Simulation summary

crystal	space group	system	method	remark	result
glassy CaMgSi2O6	-	one He atom, at one cell's lowest site, centred 2.39 Å from the nearest atom of the undisturbed glass, closest contact He to Ca 2.43 Å, at rest	r2SCAN+rVV10	a learned potential made the glass	Bader charge of He -0.02 e; largest displacement of an atom of the glass 0.08 Å; strain energy of the glass 0.01 eV
WN	No. 221	C interstitial migration, on the way C takes a site of N and pushes that atom out	r²SCAN	not checked against measurements; a lower path may have been missed; reaching this path from the most stable site may cost more	migration barrier for diffusion in three dimensions (without zero-point energy) 5.69 eV; migration barrier for diffusion in three dimensions (with zero-point energy) 5.68 eV
H loss from CNH* to give CN* and H* on the Si-terminated (210) facet of HfSi (axis convention b < c < a)	-	-	r2SCAN+rVV10//rev-vdW-DF2	not checked against measurements	reaction energy (each species adsorbed separately) 0.01 eV
a shorted capacitor of tetragonal (P4mm) BaTiO3 (001) between Pt(001) electrodes	-	17 cation planes thick, ending in BaO, fcc Pt strained to fit the film, abrupt single-domain model, with Pb in place of all the outermost cations at its top interface, polarized toward the top interface	LDA on r2SCAN+rVV10 geometries	not checked against measurements	out-of-plane electric field in the film (negative if it opposes the polarization) -0.3 MV/cm
wurtzite AlN	-	interstitial Pt atom, neutral, 1e20 defects/cm³, averaged over directions	HSE06 (partly with r2SCAN force constants) + T-matrix and Boltzmann transport	the same calculation in r2SCAN missed its lab check	lattice thermal conductivity at 300 K (with only the defect's force-constant change, as if it had no mass) 140 W/(m K)
HfZrO4	Pc	C on O's site next to C on O's site, polar orthorhombic phase, Hf and Zr in alternate (001) planes, charge +1, spin 1/2, on the O site with 2 Hf and 2 Zr at a mean 2.19 Å and the O site with 2 Hf and 2 Zr at a mean 2.19 Å, about C1 symmetry, nucleus: C with 1 C at 1.30 Å, 2 Zr at 2.24 to 2.28 Å and 2 Hf at 2.43 to 2.62 Å, part of the defect and with the most spin	PBEsol on HSE06 geometries	this charge is never the stable one	isotropic ¹³C hyperfine coupling a 2.29 MHz; axial ¹³C hyperfine coupling b (A∥ = a + 2b) 22.3 MHz; net spin on the atom (in its Voronoi cell) 0.252 electrons
non-crystalline In2O3	-	In atom (with a share of the trapped electrons; neighbours O at 2.10, 2.18 and 2.26 Å; nearest metal In at 2.85 Å; 2.63 Å from the defect) at interstitial H (charge -1; as a hydroxyl; nearest metals In at 2.6 Å, In at 2.7 Å, In at 2.8 Å, In at 3.5 Å and In at 3.6 Å)	LAK on r2SCAN geometries	such values missed their lab check, which had only other elements; a learned potential made the glass; the structure isn't a minimum in HSE06; it may ionize in a larger cell; metals trap two of the electrons, and in HSE06 such forms are almost never as stable as charge +1; includes a lasting rearrangement of the glass	quadrupole coupling C_Q of ¹¹⁵In -306 MHz; field-gradient asymmetry η 0.80
unmodified niobium (110)	-	ordered monolayer of the phosphonic acid C4H11O3P (R-PO(OH)2 → RPO3H* + ½ H2, R = butyl), 3.72 molecules per nm², 2 per cell	r2SCAN+rVV10 on rev-vdW-DF2 geometries	not checked against measurements	reaction energy per molecule (from the uncoated surface and the gas, negative if favourable) -3.59 eV; work function of the uncoated surface 4.68 eV